Task: estimate the DD-r2SCAN result for Al on Si's site in ZrSiO4 (I41/amd) (net spin 1 μB at charge 0 and 0 μB at charge -1) (remark: the same atoms are lower as another defect).
Answer: (1-/0) acceptor level above the valence band 1.34 eV and (1-/0) acceptor level below the conduction band 6.34 eV

Task: estimate the r2SCAN+rVV10 result for perovskite SrHfO<sub>3</sub> with 1 substitutional In_Hf and 1 interstitial H in 8 formula units (energetically preferred among sampled configurations, mechanically free, P1 structure) (remark: not checked against measurements).
Answer: maximum deviation of oxygen from its ideal crystallographic position 0.60 Å, ⟨H–X⟩ bond length 0.979 Å, shortest nearest-neighbour bond length at H sites 0.979 Å and effective co-ordination number of hydrogen 1

Q: What does ωB97M-V/SMD//B3LYP-D4 give for the aqueous GeH(SiH<sub>3</sub>)<sub>2</sub>-OH + F⁻ reaction (Ge–O cleavage, SiGe cluster model) (associative pathway, 3 additional explicit waters, etchant concentration 1 mol/L) (remark: this method missed its lab check; rough, as its top isn't a saddle)?
A: The activation free energy at 25 °C (largest rise from the reactants or any earlier minimum) is 87.5 kJ mol⁻¹, the decadic logarithm of the Eyring–Polanyi rate per bond in s⁻¹ at 25 °C with etchant at 1 mol dm⁻³ is -2.5 and the log_10 of the per-bond second-order Eyring rate constant (M⁻¹ s⁻¹) at 25 °C in the dilute limit is -2.5.

Task: estimate the harmonic transition-state theory on r2SCAN+rVV10//rev-vdW-DF2 result for the reaction Hf(CH3O)(MeCp)2(CH3)* → Hf(CH3O)(MeCp)2(CH2)* + H* on Si-terminated HfSi(210) (axes b < c < a) (remark: the same calculation in rev-vdW-DF2 missed its lab check on barriers).
Answer: log10 k<sub>f</sub>(200 °C) in s⁻¹ -0.1, log10 k<sub>f</sub>(300 °C) in s⁻¹ 2.2, log10 k<sub>f</sub>(400 °C) in s⁻¹ 3.9, base-10 logarithm of the per-site reverse rate constant in s⁻¹ at 300 °C and unit coverages -2.4 and log10 of the reaction probability per incident gas molecule at 300 °C -1.6

Q: What does HSE06-D3(BJ)//r2SCAN+rVV10 give for the etch step *AlF2 + HF(g) → *AlF2-F + H (on 1 O), where F is shared with Al (HF splitting its H-F bond; once the site has reacted with 2 HF) on Al<sub>2</sub>O<sub>3</sub>(1-102) (α phase, clean surface) (1.22 nm² surface cell) (remark: the saddle covers only a later part of the step)?
A: The computed energy gap E<sub>g</sub> of the thin slab with its surface states at the transition state is 5.78 eV.

Task: estimate the ωB97M-V//ωB97X-D3(BJ) result for the gas-phase ion-pair formation e⁻ + MnCp(CO)(N2) → MnCp(CO)⁻ + N2⁺ + e⁻ (remark: not checked against measurements; a ground state's spin is unsure; spin-contaminated).
Answer: thermochemical threshold E<sub>th</sub>(0 K) 15.60 eV

Task: estimate the ωB97X-V result for the transition structure for gas-phase silyl-group transfer between MoOF<sub>4</sub> and SiHCl<sub>3</sub> to form MoO(SiCl<sub>3</sub>)F<sub>3</sub> and HF (via the spin-singlet route).
Answer: imaginary frequency magnitude 1240 cm^-1, Mo–H distance for the extra bond between the two reactants 1.98 Å, Mo-H Mayer bond order (extra bond between the reactants) 0.20 and Hirshfeld charge of the first reactant fragment -0.05 e

Task: estimate the DD-r2SCAN result for an interstitial fluorine atom paired with substitutional beryllium on the gallium site in GaN (ground-state configuration in each charge state) (remark: the pair may not be bound; not checked against measurements).
Answer: (2-/1-) double acceptor level above the valence band 2.49 eV, d(E<sub>T</sub> − E<sub>V</sub>)/dp, -1/-2 level 8 meV/GPa and d(E<sub>C</sub> − E<sub>T</sub>)/dp, -1/-2 level 30 meV/GPa